{"formula": "Mg5S4Se", "sg": "I-4m2", "case": "P substituting for S (site 2 of 2), 25% P", "xc": "PBE0", "remark": "doubtful", "total magnetic moment per cell [μB]": 0.333, "largest local magnetic moment (spin contribution) [μB]": 0.164}
{"formula": "ordered Zr₀.₂₅Ti₀.₇₅O₂", "sg": "Pm, No. 6", "case": "neutral Zr self-interstitial (Zrᵢ), 24 atoms per supercell", "xc": "DFT (PBE)", "remark": "doubtful: the moment doesn't fit the electron count, so bands are partly filled on this k-mesh", "total magnetic moment per cell [μB]": 1.778, "largest local magnetic moment (spin contribution) [μB]": 0.193}
{"formula": "2H-WSe₂", "sg": "P6₃/mmc, No. 194", "case": "neutral Se-on-W antisite (SeW), 24 atoms per supercell", "xc": "r2SCANh", "remark": "doubtful", "total magnetic moment per cell [μB]": 0.500, "largest local magnetic moment (spin contribution) [μB]": 0.093}
{"formula": "InGa₅P₅As", "sg": "P3m1, No. 156", "case": "Ti atom occupying a Ga lattice site (TiGa) (site 4 of 5), dopant: Ti, 5%", "xc": "DFT (PBE)", "total magnetic moment per cell [μB]": 1, "largest local magnetic moment (spin contribution) [μB]": 0.642}
{"formula": "NaScNCl", "sg": "No. 160", "case": "neutral scandium-on-sodium antisite, 52-atom host supercell", "xc": "DFT (LDA)", "total magnetic moment per cell [μB]": 1.999, "largest local magnetic moment (spin contribution) [μB]": 0.629}
{"formula": "tetragonal perovskite BaTiO₃", "case": "neutral H interstitial defect (Hᵢ), 40 atoms per supercell", "xc": "DFT (PBEsol)", "total magnetic moment per cell [μB]": 1, "largest local magnetic moment (spin contribution) [μB]": 0.290}
{"formula": "ordered Sn₀.₂₅Ge₀.₇₅", "sg": "P6₃mc, No. 186", "case": "P atom occupying a Ge lattice site (PGe) (next to 3 Ge and 1 Sn), 1 of 24 replaced", "xc": "B3LYP", "remark": "doubtful", "total magnetic moment per cell [μB]": 0.005, "largest local magnetic moment (spin contribution) [μB]": 0.000}
{"formula": "α-Si3N4", "sg": "P31c", "case": "C substituting for N (site 4 of 4), 1 in 16", "xc": "revPBE", "total magnetic moment per cell [μB]": 1, "largest local magnetic moment (spin contribution) [μB]": 0.730}
{"formula": "chalcopyrite NaPN₂", "case": "Si atom occupying a P lattice site (SiP), 1 of 8 replaced", "xc": "DFT (PBEsol)", "total magnetic moment per cell [μB]": 0.993, "largest local magnetic moment (spin contribution) [μB]": 0.084}
{"formula": "GeSi₁₁", "sg": "P3m1, No. 156", "case": "neutral Ge vacancy (VGe), 48 atoms per supercell", "xc": "DFT (PBE)", "remark": "doubtful", "total magnetic moment per cell [μB]": 0.223, "largest local magnetic moment (spin contribution) [μB]": 0.043}
{"formula": "nevskite (BiSe)", "sg": "P3̄m1, No. 164", "case": "neutral Se-on-Bi antisite (SeBi) (site 3 of 3), 36 atoms per supercell", "xc": "DFT (LDA)", "remark": "doubtful", "total magnetic moment per cell [μB]": 0.016, "largest local magnetic moment (spin contribution) [μB]": 0.001}
{"formula": "ordered W₀.₅Mo₀.₅O₃", "sg": "P4/nmm, No. 129", "case": "vanadium atom occupying a W lattice site, 1 of 4 replaced", "xc": "DFT (PBEsol)", "remark": "doubtful: the moment doesn't fit the electron count, so bands are partly filled on this k-mesh", "total magnetic moment per cell [μB]": 0.556, "largest local magnetic moment (spin contribution) [μB]": 0.080}
{"formula": "cristobalite-like BPO₄", "case": "Si atom occupying a B lattice site (SiB), 1 of 5 replaced", "xc": "mBJ", "total magnetic moment per cell [μB]": 1, "largest local magnetic moment (spin contribution) [μB]": 0.316}
{"formula": "ordered CoGe₀.₁₂₅Si₀.₈₇₅", "sg": "R3, No. 146", "case": "Ru atom occupying a Co lattice site (RuCo) (site 3 of 4), dopant: Ru, 12.5%", "xc": "mBJ", "total magnetic moment per cell [μB]": 1.051, "largest local magnetic moment (spin contribution) [μB]": 0.438}
{"formula": "YAlO₃", "sg": "R3, No. 146", "case": "P atom occupying an O lattice site (PO) (next to 2 Al), dopant: P, 8.33%", "xc": "DFT (PBE)", "total magnetic moment per cell [μB]": 1, "largest local magnetic moment (spin contribution) [μB]": 0.410}
{"formula": "SnSi3", "sg": "P-3m1", "case": "P substituting for Si (next to 4 Si), 1 in 24", "xc": "WC", "remark": "doubtful", "total magnetic moment per cell [μB]": 0.230, "largest local magnetic moment (spin contribution) [μB]": 0.014}
{"formula": "Ga2AlP3", "sg": "P3m1", "case": "neutral P vacancy (next to 3 Al and 1 Ga), 24-atom cell", "xc": "hybrid DFT (HSE06)", "remark": "doubtful", "total magnetic moment per cell [μB]": 0.500, "largest local magnetic moment (spin contribution) [μB]": 0.038}
{"formula": "Cs2PdC2", "sg": "P-3m1", "case": "B substituting for C, 1 in 12", "xc": "DFT (LDA)", "remark": "doubtful", "total magnetic moment per cell [μB]": 1, "largest local magnetic moment (spin contribution) [μB]": 0.190}
{"formula": "HfGeTe4", "sg": "Cmc21", "case": "neutral Ge interstitial, 36-atom cell", "xc": "hybrid DFT (HSE06)", "remark": "doubtful", "total magnetic moment per cell [μB]": 2}
{"formula": "ordered Mg₃Sb₀.₅As₁.₅", "sg": "Cm, No. 8", "case": "neutral Mg vacancy (VMg) (site 6 of 6), 30 atoms per supercell", "xc": "hybrid DFT (HSE06)", "remark": "doubtful", "total magnetic moment per cell [μB]": 0.000}
{"formula": "ordered Ge₀.₆₂₅Si₀.₃₇₅", "sg": "R3m, No. 160", "case": "neutral Si vacancy (VSi) (site 2 of 3), 32 atoms per supercell", "xc": "DFT (PBEsol)", "total magnetic moment per cell [μB]": 0.028, "largest local magnetic moment (spin contribution) [μB]": 0.002}
{"formula": "Fe₂Se₃O₉", "sg": "P6₃/m, No. 176", "case": "neutral O self-interstitial (Oᵢ), 28 atoms per supercell", "xc": "rSCAN", "remark": "not the ground state", "total magnetic moment per cell [μB]": 20, "largest local magnetic moment (spin contribution) [μB]": 4.108}
{"formula": "tsumoite (BiTe)", "case": "neutral C interstitial defect (Cᵢ), 36 atoms per supercell", "xc": "revPBE+D3(BJ)", "remark": "doubtful: the moment doesn't fit the electron count, so bands are partly filled on this k-mesh", "total magnetic moment per cell [μB]": 1.152, "largest local magnetic moment (spin contribution) [μB]": 0.316}
{"formula": "ordered Mg₀.₅Cd₀.₅S₀.₅Se₀.₅", "sg": "R3m, No. 160", "case": "P atom occupying a S lattice site (PS), 1 of 7 replaced", "xc": "vdW-DF-C09", "total magnetic moment per cell [μB]": 1, "largest local magnetic moment (spin contribution) [μB]": 0.516}